- clean Si(111)-2×2 with adatoms, band of the Si-Cl stretch of Cl bonded to Si (2 modes per cell) at the reacting site after the step SiH2Cl2(g) → SiH2Cl* + Cl* (at an adatom and the nearest rest atom (bare Si and bare Si)), slab model with a cell area of 1.5 nm²: rev-vdW-DF2 (remark: the product may have lower forms) intensity-weighted band center in the harmonic approximation 510 1/cm